DFT results

Al$_3$Zr$_7$HfY (Cmmm, no. 65) | r²SCAN | net magnetization 0.00 μ_B/atom
film of hexagonal Cd(10-10) on cubic KTaO$_3$(110) | r2SCAN+rVV10 with HSE06 band edges (remark: this method failed a lab check: a barrier's change between two metals on one substrate) | n-type SBH -0.229 eV | p-type SBH 3.66 eV
film of fcc Rh(100) on B2 HoMg(100), lattice match 2 | r2SCAN+rVV10 | W$_{sep}$ 4.80 J/m2 | shortest nearest-neighbor distance across the interface 2.75 Å | Φ(Rh) − Φ(HoMg) 2.15 eV
film of trigonal HfS$_2$(0001) on cubic Mg$_2$Sn(111) | r2SCAN+rVV10 | W$_{sep}$ 0.627 J/m2 | shortest nearest-neighbor distance across the interface 2.57 Å | interface dipole potential step ΔV 1.83 eV
MoTi$_3$N (Pm-3m, no. 221) | r²SCAN (remark: the crystal is unstable) | energy released on reaction with solid magnesium 0.04 eV per Mg atom
hexagonal ZnO(10-10)/SiC(111)B [F-43m] | r2SCAN+rVV10 with HSE06 band edges | barrier height for holes going from ZnO to SiC -2.28 eV | barrier height for electrons going from SiC to ZnO -1.98 eV; vs experiment: the interface of SiC with ZnO (wurtzite): conduction band offset = 1.01 eV (in size, film, on 6H-SiC, type-II, XPS); the interface of ZnO with SiC (4H): valence band offset = 1.61 eV (in size, (0001) face, type II, 8 degree miscut substrate, photoemission)
film of hexagonal Sc$_5$Si$_3$(10-10) on hexagonal ZnO(11-20) | r2SCAN+rVV10 | shortest nearest-neighbor distance across the interface 1.99 Å | interface dipole potential step ΔV -1.47 eV
scheelite-type SrZnF$_4$(112)/tetragonal TeO$_2$(110) | r2SCAN+rVV10 with HSE06 band edges | barrier height for holes going from SrZnF$_4$ to TeO$_2$ -3.00 eV | barrier height for electrons going from TeO$_2$ to SrZnF$_4$ 0.529 eV
I-43d Bi4Si3O12(110) on Fm-3m Na2Te(110) | r2SCAN+rVV10 | W$_{sep}$ 0.758 J/m2 | shortest nearest-neighbor distance across the interface 2.17 Å | interface dipole potential step ΔV 0.599 eV
BiAl0.75Sc0.25O3/LaAlO3 on LaAlO3(001) | a dielectric-dependent hybrid + spin-orbit coupling (remark: this method failed a lab check: barrier for electrons) | barrier height for electrons going from BiAl$_{0.75}$Sc$_{0.25}$O$_3$ to LaAlO$_3$ 1.35 eV
film of hexagonal AlN(11-20) on monoclinic AlGa$_3$N$_4$(010) [wurtzite (11-20)] | r2SCAN+rVV10 | W$_{sep}$ 4.84 J/m2 | shortest nearest-neighbor distance across the interface 1.88 Å | interface dipole potential step ΔV -0.324 eV
film of rutile RuO$_2$(100) on rhombohedral LaAlO$_3$(10-14) | r2SCAN+rVV10 | shortest nearest-neighbor distance across the interface 1.92 Å | interface dipole potential step ΔV 0.736 eV
cubic CuI(110)/monoclinic HfSe$_3$(001) | r2SCAN+rVV10 with HSE06 band edges | barrier height for holes going from CuI to HfSe$_3$ 0.562 eV | barrier height for electrons going from HfSe$_3$ to CuI 2.29 eV
In$_2$TeO$_6$ (P321, no. 150) | r2SCAN+rVV10 | atomic volume 12.3 Å³ per atom
BaSr2Cu2Sc2O5S2 (I4/mmm) | r²SCAN | crystal density 5.14 g/cc | E$_{compound}$ − E$_{competing}$ phases 23 meV per atom | cohesive energy of the solid 5.63 eV/atom
X$_1$-La$_2$SiO$_5$(010)/cubic AlAs(110) | r2SCAN+rVV10 with HSE06 band edges | barrier height for holes going from La$_2$SiO$_5$ to AlAs -2.35 eV | barrier height for electrons going from AlAs to La$_2$SiO$_5$ 1.91 eV
CuBa$_2$O$_3$ (Immm, no. 71) | r2SCAN+U | atomic volume 17.1 Å³ per atom
film of tetragonal SrMoO$_4$(001) on cubic SiGe(110) | r2SCAN+rVV10 | W$_{sep}$ 0.868 J/m2 | shortest nearest-neighbor distance across the interface 1.69 Å | interface dipole potential step ΔV -1.17 eV
tetragonal ZrO$_2$(001)/β-TeO$_3$(01-12) | r2SCAN+rVV10 with HSE06 band edges | barrier height for holes going from ZrO$_2$ to TeO$_3$ 1.09 eV | barrier height for electrons going from TeO$_3$ to ZrO$_2$ 3.64 eV
Ir(111) on In$_2$O$_3$(0001) (corundum type) | r2SCAN+rVV10 (remark: this method failed a lab check: a work of adhesion's change between two substrates) | W$_{sep}$ 1.23 J/m2 | adhesion work (no more than twice the surface energy of the metal) 1.23 J/m2 | contact angle θ 125 °
film of bcc W(110) on orthorhombic ScSi(111) | r2SCAN+rVV10 | W$_{sep}$ 4.53 J/m2 | shortest nearest-neighbor distance across the interface 2.53 Å | Φ(W) − Φ(ScSi) 0.929 eV
film of fcc Pt(111) on tetragonal TiAl(101) | r2SCAN+rVV10 | W$_{sep}$ 5.95 J/m2 | shortest nearest-neighbor distance across the interface 2.58 Å | Φ(Pt) − Φ(TiAl) 1.40 eV
Fm-3m LiF(100) on P63/m Si3N4(10-10) | r2SCAN+rVV10 with HSE06 band edges | barrier height for holes going from LiF to Si$_3$N$_4$ -4.95 eV | barrier height for electrons going from Si$_3$N$_4$ to LiF 1.11 eV
film of tetragonal MgF$_2$(100) on trigonal SiO$_2$(01-11) | r2SCAN+rVV10 | shortest nearest-neighbor distance across the interface 1.62 Å